DFT results

rock-salt NbC (#225), +1.5% [111] uniaxial strain by HSE → density of states within about 0.2 eV of the Fermi level 0.288 states/eV per atom, mean Fermi velocity 10.21 10⁵ m/s, energy relative to the unstrained cell 4.142 meV/atom, uniaxial stress, positive in tension 7.642 GPa
BaPdAlSi2 (I4mm) by rev-vdW-DF2 → density of states within about 0.2 eV of the Fermi level 0.335 states/eV per atom
In4PNSb2 (#38) by r²SCAN → density of states within about 0.2 eV of the Fermi level 0.265 states/eV per atom
TiAl2Si (#119), using the ZrAl2Si cell parameters by OFR2 → density of states within about 0.2 eV of the Fermi level 0.289 states/eV per atom, mean Fermi velocity 2.833 10⁵ m/s
Ti2Mo2N3 (#139) by r²SCAN+SOC → density of states within about 0.2 eV of the Fermi level 0.373 states/eV per atom
Ba2Ag (#139) by GGA-PBEsol → density of states within about 0.2 eV of the Fermi level 0.934 states/eV per atom, mean Fermi velocity 3.870 10⁵ m/s, shear modulus (Hill average) 10.37 GPa, Young's modulus (Hill average) 25.95 GPa, elastic constant C11 37.21 GPa, elastic constant C12 10.05 GPa
AuPt2Sn (#123) by r²SCAN+rVV10 → density of states within about 0.2 eV of the Fermi level 0.438 states/eV per atom, mean Fermi velocity 5.935 10⁵ m/s
Hf2IrSi2 (#71) by HSE → density of states within about 0.2 eV of the Fermi level 0.378 states/eV per atom, shear modulus (Hill average) 116.1 GPa, Young's modulus (Hill average) 291.3 GPa, Poisson's ratio (Hill average) 0.254, longitudinal speed of sound in a polycrystal 5.336 km/s, transverse speed of sound in a polycrystal 3.063 km/s
PtAg (#187) by GGA-PBEsol → density of states within about 0.2 eV of the Fermi level 0.405 states/eV per atom, mean Fermi velocity 8.557 10⁵ m/s, shear modulus (Hill average) 66.09 GPa, Young's modulus (Hill average) 178.4 GPa, elastic constant C11 339.8 GPa, elastic constant C12 153.4 GPa
rutile MoO2 (#136) by HSE → density of states within about 0.2 eV of the Fermi level 0.075 states/eV per atom, spin polarisation near the Fermi level 100 %, largest spin moment on one atom 1.355 μB
BaCd2PtSi (I4mm) by GGA-PBEsol → density of states within about 0.2 eV of the Fermi level 0.454 states/eV per atom, shear modulus (Hill average) 27.00 GPa, Young's modulus (Hill average) 71.83 GPa, elastic constant C11 109.9 GPa, elastic constant C12 31.02 GPa, elastic constant C13 62.69 GPa
Y3CuSi2Al3 (#189) by HSE → density of states within about 0.2 eV of the Fermi level 0.384 states/eV per atom
Nb4MoN5 (#38) by r²SCAN → density of states within about 0.2 eV of the Fermi level 0.273 states/eV per atom
MgNiCuZn (#216), at 7.5 gigapascals by GGA-PBEsol → density of states within about 0.2 eV of the Fermi level 0.393 states/eV per atom, mean Fermi velocity 8.148 10⁵ m/s
C11b Ti2Pd by LDA → density of states within about 0.2 eV of the Fermi level 0.611 states/eV per atom, mean Fermi velocity 4.271 10⁵ m/s
SrNi2As2 (#139), biaxial ε∥ = +3%, (100) plane by GGA-PBEsol → density of states within about 0.2 eV of the Fermi level 0.612 states/eV per atom, energy relative to the unstrained cell 14.54 meV/atom, mean in-plane stress, positive in tension 4.049 GPa
BaPt2Al2 (#139) by HSE12 → density of states within about 0.2 eV of the Fermi level 0.356 states/eV per atom
MoTi2Al (#225) by LDA → density of states within about 0.2 eV of the Fermi level 0.728 states/eV per atom, mean Fermi velocity 3.056 10⁵ m/s
Ta2CuAl5 (#123) by HSE → density of states within about 0.2 eV of the Fermi level 0.349 states/eV per atom
Sn2SiGe3 (#44) by rev-vdW-DF2 → density of states within about 0.2 eV of the Fermi level 0.074 states/eV per atom
Cu3Al (#139) by r²SCAN → density of states within about 0.2 eV of the Fermi level 0.299 states/eV per atom, mean Fermi velocity 10.13 10⁵ m/s, shear modulus (Hill average) 47.98 GPa, Young's modulus (Hill average) 130.1 GPa, energy relative to the Fm-3m structure -11.37 meV/atom, Poisson's ratio (Hill average) 0.356 [experimental value: Cu3Al (bcc, Im-3m): Young's modulus 81.4 GPa (polycrystal, 873 K)]
LaPd2Au4 (#139), using the SrPd2Au4 cell parameters by HSE12 → density of states within about 0.2 eV of the Fermi level 0.325 states/eV per atom
Mn2Co3Al (#65) by HSE → density of states within about 0.2 eV of the Fermi level 0.447 states/eV per atom, spin polarisation near the Fermi level -39.40 %, largest spin moment on one atom 3.929 μB
D022 TaPd3 (#139), +1.2% [100] uniaxial strain by r²SCAN+SOC → density of states within about 0.2 eV of the Fermi level 0.339 states/eV per atom, mean Fermi velocity 5.495 10⁵ m/s, energy relative to the unstrained cell 1.073 meV/atom, uniaxial stress, positive in tension 1.875 GPa
Sr6AuN (C2/m) by LDA → density of states within about 0.2 eV of the Fermi level 0.699 states/eV per atom
YZn5 (#191) by r²SCAN → density of states within about 0.2 eV of the Fermi level 0.287 states/eV per atom, Drude plasma energy (mean over directions) 5.395 eV, Drude plasma energy (in the basal plane) 5.107 eV, Drude plasma energy (along c) 5.929 eV, resistivity times mean free path, ρλ (mean over directions) 13.91 10⁻¹⁶ Ω m², resistivity times mean free path, ρλ (in the basal plane) 14.56 10⁻¹⁶ Ω m²
LaPtGe3 (I4mm), +3% uniaxial strain along [001], other dimensions held by WC → density of states within about 0.2 eV of the Fermi level 0.276 states/eV per atom
W2TaSi6 (#69) by optB88-vdW → density of states within about 0.2 eV of the Fermi level 0.265 states/eV per atom
Hf2InC (#166) by r²SCAN → density of states within about 0.2 eV of the Fermi level 0.214 states/eV per atom, mean Fermi velocity 6.920 10⁵ m/s, Drude plasma energy (mean over directions) 4.278 eV, Drude plasma energy (in the basal plane) 5.010 eV, Drude plasma energy (along c) 2.170 eV, resistivity times mean free path, ρλ (mean over directions) 20.15 10⁻¹⁶ Ω m²
Nb2CrZn (#123) by HSE → density of states within about 0.2 eV of the Fermi level 0.301 states/eV per atom, shear modulus (Hill average) 64.64 GPa, Young's modulus (Hill average) 173.1 GPa, elastic constant C11 312.9 GPa, elastic constant C12 114.1 GPa, elastic constant C13 137.5 GPa
Ta2Nb2GeSi (P4mm) by AM05 → density of states within about 0.2 eV of the Fermi level 0.493 states/eV per atom
SrAuSn (#129) by BEEF-vdW → density of states within about 0.2 eV of the Fermi level 0.649 states/eV per atom